Computed values

formula & symmetry & case & functional & remark & result \\
\hline
FeSi-type cobalt monosilicide & - & dilute-limit La incorporation & DFT-r2SCAN & it replaces Si; with a chemical potential of -0.96 eV for the replaced atom & heat of solution from its element 4.99 eV \\
ScRh$_{6}$P$_{4}$ & P$\bar{6}$ & dilute-limit Cu incorporation & DFT-r2SCAN & it replaces Rh; with a chemical potential of -0.95 eV for the replaced atom & heat of solution from its element 0.11 eV \\
Mn5Si3-type pentatitanium trisilicide & - & dilute-limit Al incorporation & DFT-r2SCAN & it replaces Si; with a chemical potential of -2.13 eV for the replaced atom & heat of solution from its element -0.76 eV \\
Hf$_{3}$Cu$_{4}$Si$_{2}$ & P$\bar{6}$2m & dilute B$_\text{Si}$ & DFT-r2SCAN & with a chemical potential of -1.57 eV for the replaced atom & heat of solution from its element -0.69 eV \\
rock-salt TiC & Fm-3m & dilute Nb solute on Ti's site & DFT-r2SCAN & with a chemical potential of -1.96 eV for the replaced atom & heat of solution from its element -1.70 eV \\
Ni$_{4}$GeSi$_{3}$ & P2$_{1}$/m & dilute-limit Ca incorporation & DFT-r2SCAN & it replaces Si; with a chemical potential of -0.31 eV for the replaced atom & heat of solution from its element 0.83 eV \\
bcc calcium metal & - & dilute-limit Si incorporation & DFT-r2SCAN & it replaces Ca & heat of solution from its element -0.04 eV; heat of solution at saturation 1.59 eV; change of volume -52.4 Å³ per solute atom \\
L12 Cu$_{3}$Au & - & dilute-limit Si incorporation & DFT-r2SCAN & it replaces Au; with a chemical potential of -0.17 eV for the replaced atom & heat of solution from its element 0.11 eV \\
Sc$_{6}$In$_{2}$O & Fm$\bar{3}$m & dilute-limit Ag incorporation & DFT-r2SCAN & it replaces In; with a chemical potential of -1.53 eV for the replaced atom & heat of solution from its element -0.41 eV \\
Cu$_{3}$SbSe$_{4}$ & I$\bar{4}$2m & dilute C$_\text{Se}$ & DFT-r2SCAN & with a chemical potential of -0.34 eV for the replaced atom & heat of solution from its element 3.23 eV \\
Ti$_{7}$TaN$_{8}$ & Fm$\bar{3}$m & dilute-limit Al incorporation & DFT-r2SCAN & it replaces Ta; with a chemical potential of -1.56 eV for the replaced atom & heat of solution from its element -1.61 eV \\
Ti3B4 & Immm & dilute Ge solute & DFT-r2SCAN & it replaces B; with a chemical potential of -1.59 eV for the replaced atom & heat of solution from its element 0.56 eV \\
CrNiP & Pnma & dilute-limit Nb incorporation & DFT-r2SCAN & it replaces Cr; with a chemical potential of -0.87 eV for the replaced atom & heat of solution from its element -1.38 eV \\
Ca$_{3}$Ag$_{8}$ & Im$\bar{3}$m & dilute-limit Ga incorporation & DFT-r2SCAN & it replaces Ag; with a chemical potential of -0.1 eV for the replaced atom & heat of solution from its element -0.44 eV \\
Zr$_{3}$Zn$_{3}$N & Fd$\bar{3}$m & dilute-limit Ta incorporation & DFT-r2SCAN & it replaces Zr; with a chemical potential of -0.71 eV for the replaced atom & heat of solution from its element 0.16 eV \\
CuAu-I-type platinum manganese & - & dilute-limit Ca incorporation & DFT-r2SCAN & it replaces Mn; with a chemical potential of -1.23 eV for the replaced atom & heat of solution from its element -0.32 eV \\